Computed values

| formula | symmetry | system | functional | remark | surface energy γ [J/m^2] |
|---|---|---|---|---|---|
| LaTlSSe(11-20) slab | R3m | film thickness 4.3 Å | rMS-RPBEl | doubtful: it includes the strain energy of another functional's geometry | 0.33 |
| BaPdZnAl(11-20) slab | R3m | film thickness 8.7 Å | r2SCAN+SOC | - | 0.84 |
| MoCu(110) slab | P4/mmm | film thickness 9.1 Å | LDA | - | 2.91 |
| (100)-oriented Al1 Ga1 Se4 Sr1 surface | P4/nbm | thickness t = 11.5 Å | PET-OMat-S (machine-learned potential) | - | 0.17 |
| AlB2-type titanium diboride(10-11) slab | - | film thickness 8.1 Å | PBEsol | - | 3.48 |
| Ta<sub>2</sub>VW<sub>3</sub>(110) slab | P4/mmm | film thickness 6.7 Å | r2SCAN+SOC | - | 3.15 |
| Zr2Pt2AlBi | I-42d | (110) surface, 4.5 Å film | vdW-DF3-opt2 | doubtful: it includes the strain energy of another functional's geometry | 1.67 |
| SrAs | P-6m2 | (11-20) surface, 14.4 Å film | optB88-vdW | doubtful: it includes the strain energy of another functional's geometry | 0.93 |
| TaNO(110) slab | I4<sub>1</sub>md | film thickness 9.7 Å | r2SCAN | - | 1.91 |
| ZrV<sub>3</sub>C<sub>4</sub>(11-20) slab | R-3m | film thickness 4.5 Å | HSE06 | doubtful: it includes the strain energy of another functional's geometry | 3.20 |
| RuCoPbO6 | P312 | (11-20) surface, 10.1 Å film | r2SCAN | doubtful | 0.79 |
| Mg<sub>2</sub>Zn<sub>3</sub>S<sub>5</sub>(100) slab | Imm2 | film thickness 5.8 Å | LDA | doubtful: it includes the strain energy of another functional's geometry | 0.71 |